With the Bethe-Salpeter equation (on r²SCAN's bands, from HSE06's gap), we obtain for Na3ScBr6 (P-31c, trigonal) (gap: HSE06) a photon energy of the first bright exciton (counted from HSE06's gap) of 3.31 eV.